monoclinic Am<sub>5</sub>Ru<sub>2</sub>O<sub>12</sub> (C2/m, No. 12) was studied in DFT-r2SCAN, where its density of states at the Fermi level with spin-orbit coupling equals 0.69 per eV per atom.